Zn2SnO4 (P4122) with Zr on 25% of the Sn sites (3.1×10²¹ cm⁻³), periodic array of neutral dopants, at the undoped r2SCAN lattice, no spin-orbit coupling | TASK on r2SCAN geometries (remark: not checked against measurements) | doping-induced shift of the lowest sublevel of the split valence band edge -0.042 eV | VBM spectral weight (lowest split component) 68 % | doping-induced shift of the second-lowest VBM-derived level 0.010 eV | second-lowest-sublevel spectral weight of the split valence band edge Ev 30 %
β-Ga2O3:As (C2/m, [As] = 6.3×10²⁰ cm⁻³, on 1.67% of Ga sites), charge-neutral periodic doping, site bonded to 6 oxygen atoms, cell fixed to the undoped r2SCAN lattice, dopant site symmetry m, no spin-orbit interaction | TASK on r2SCAN geometries (remark: not checked against measurements; another form is close in energy, and other methods may prefer it) | doping-induced shift of the lowest sublevel of the split valence band edge -0.127 eV | VBM spectral weight (lowest split component) 11 % | doping-induced shift of the second-lowest VBM-derived level -0.002 eV | second-lowest-sublevel spectral weight of the split valence band edge Ev 86 %
Sn-substituted GaAs (F-43m, As-site dopant fraction 6.25%, dopant concentration 1.4×10²¹ cm⁻³), non-SOC calculation, ordered array of neutral impurities, host at its undoped r2SCAN lattice constants | HSE06 on r2SCAN geometries (remark: not checked against measurements) | doping-induced shift of the lowest sublevel of the split valence band edge -0.732 eV | VBM spectral weight (lowest split component) 17 % | doping-induced shift of the second-lowest VBM-derived level 0.365 eV | second-lowest-sublevel spectral weight of the split valence band edge Ev 81 %
Si3Ge (P-4m2) with Cd on 2.08% of the Si sites (7.5×10²⁰ cm⁻³), ordered alloy, periodic array of neutral dopants, site beside 2 Si and 2 Ge, at the undoped r2SCAN lattice, site symmetry mm2, no spin-orbit coupling | r²SCAN (remark: not checked against measurements; another form is close in energy, and other methods may prefer it; its carriers are neither clearly free nor bound; the valence band edge is ill-defined) | doping-induced shift of the lowest sublevel of the split valence band edge -0.675 eV | VBM spectral weight (lowest split component) 11 % | doping-induced shift of the second-lowest VBM-derived level -0.572 eV | second-lowest-sublevel spectral weight of the split valence band edge Ev 13 % | change on doping of the energy of the third-lowest level split off the valence band edge 0.274 eV | percentage spectral weight of the third-lowest split VBM level 38 %
In2O3 (Ia-3) with I on 4.17% of the O sites (1.9×10²¹ cm⁻³), periodic array of neutral dopants, at the undoped r2SCAN lattice, no spin-orbit coupling | TASK on r2SCAN geometries (remark: not checked against measurements) | doping-induced shift of the lowest sublevel of the split valence band edge -0.193 eV | VBM spectral weight (lowest split component) 12 % | doping-induced shift of the second-lowest VBM-derived level -0.094 eV | second-lowest-sublevel spectral weight of the split valence band edge Ev 10 % | change on doping of the energy of the third-lowest level split off the valence band edge -0.022 eV | percentage spectral weight of the third-lowest split VBM level 50 %
HfS2 (P-3m1) with As on 2.08% of the S sites (6.2×10²⁰ cm⁻³), bulk layered crystal, periodic array of neutral dopants, at the undoped r2SCAN+rVV10 lattice, no spin-orbit coupling | TASK on r2SCAN+rVV10 geometries (remark: not checked against measurements; the valence band edge is ill-defined) | shift due to doping of the lowest-energy minority-spin level arising from the splitting of the valence band maximum (VBM) -0.116 eV | VBM spectral weight in the lowest of its split levels (minority spin) 61 % | minority-spin VB edge shift (doped − undoped), second-lowest split level 0.144 eV | spectral weight of the 2nd-lowest sublevel of the split VB edge for minority spin 12 % | shift on doping of the third-lowest level into which the valence band edge splits, minority spin 0.912 eV | share of the valence band edge spectral weight carried by its third-lowest sublevel, minority spin 19 %
c-Ge (Fd-3m) containing 1.4×10²¹ Cd atoms per cm³ on lattice sites (3.12 at.%), periodic neutral impurities, r2SCAN lattice of the undoped host, spin-orbit coupling neglected, conduction band minimum taken at the L point | r²SCAN (remark: not checked against measurements) | doping-induced shift of the lowest sublevel of the split valence band edge -0.839 eV | VBM spectral weight (lowest split component) 18 % | doping-induced shift of the second-lowest VBM-derived level 0.424 eV | second-lowest-sublevel spectral weight of the split valence band edge Ev 79 %
Hg-substituted GaN (P63mc, Ga-site dopant fraction 2.78%, dopant concentration 1.2×10²¹ cm⁻³), non-SOC calculation, ordered array of neutral impurities, host at its undoped r2SCAN lattice constants | HSE06 on r2SCAN geometries (remark: not checked against measurements; the valence band edge is ill-defined) | shift due to doping of the lowest-energy minority-spin level arising from the splitting of the valence band maximum (VBM) -0.132 eV | VBM spectral weight in the lowest of its split levels (minority spin) 71 % | minority-spin VB edge shift (doped − undoped), second-lowest split level 0.797 eV | spectral weight of the 2nd-lowest sublevel of the split VB edge for minority spin 24 %
cadmium-doped silicon (Fd-3m) with a substitutional dopant concentration of 3.9×10²⁰ cm⁻³ (0.781 at.%), non-SOC calculation, ordered array of neutral impurities, host at its undoped r2SCAN lattice constants | TASK on r2SCAN geometries (remark: not checked against measurements; its carriers are neither clearly free nor bound; the valence band edge is ill-defined) | shift due to doping of the lowest-energy minority-spin level arising from the splitting of the valence band maximum (VBM) -0.210 eV | VBM spectral weight in the lowest of its split levels (minority spin) 59 % | minority-spin VB edge shift (doped − undoped), second-lowest split level 0.484 eV | spectral weight of the 2nd-lowest sublevel of the split VB edge for minority spin 39 %
Se-substituted AlN (P63mc, N-site dopant fraction 6.25%, dopant concentration 3.0×10²¹ cm⁻³), non-SOC calculation, ordered array of neutral impurities, host at its undoped r2SCAN lattice constants | HSE06 on r2SCAN geometries (remark: not checked against measurements; the structure may be peculiar to so small a cell) | doping-induced shift of the lowest level of the split valence band edge (majority spin) -1.299 eV | spectral weight, lowest split VBM level (majority spin) 8 % | energy of the second-lowest majority-spin VBM-derived level relative to the undoped VBM 0.060 eV | spectral weight of the second-lowest-energy component of the split valence band maximum in the majority-spin channel 87 %
2H-MoTe2 (P63/mmc) substitutionally doped with nitrogen to 2.6×10²⁰ cm⁻³ (1% of the tellurium sites), periodically doped bulk layered solid, neutral dopants, cell held at the pristine r2SCAN+rVV10 size and shape, no spin-orbit interaction | r2SCAN on r2SCAN+rVV10 geometries (remark: not checked against measurements; its carriers are neither clearly free nor bound; the valence band edge is ill-defined) | shift due to doping of the lowest-energy minority-spin level arising from the splitting of the valence band maximum (VBM) -0.119 eV | VBM spectral weight in the lowest of its split levels (minority spin) 54 % | minority-spin VB edge shift (doped − undoped), second-lowest split level 0.266 eV | spectral weight of the 2nd-lowest sublevel of the split VB edge for minority spin 38 %
InP (F-43m) with Mn on 3.12% of the In sites (6.1×10²⁰ cm⁻³), periodic array of neutral dopants, at the undoped r2SCAN+rVV10 lattice, site symmetry -43m, no spin-orbit coupling | LAK on r2SCAN geometries (remark: not checked against measurements) | doping-induced shift of the lowest level of the split valence band edge (majority spin) -0.410 eV | spectral weight, lowest split VBM level (majority spin) 21 % | energy of the second-lowest majority-spin VBM-derived level relative to the undoped VBM 0.251 eV | spectral weight of the second-lowest-energy component of the split valence band maximum in the majority-spin channel 78 %